First-principles data

Calculations on the reaction Mo(CO)6 → MoC6O6* (in which the surface's Si-O bond parts) on dried amorphous SiO2, with strained, exposed Si and 1.4 free OH per nm² (1.45 nm² cell, gas at 10 Pa) with transition-state theory on HSE06-D3(BJ)//r²SCAN+rVV10 (remark: r2SCAN+rVV10 missed its lab check on sticking probabilities; one patch of a glass that a learned potential made; the slab has a lower form; with estimated vibrations) yield a common logarithm of the forward reaction rate coefficient (per second, from the adsorbed state) at 250 °C of -1.4.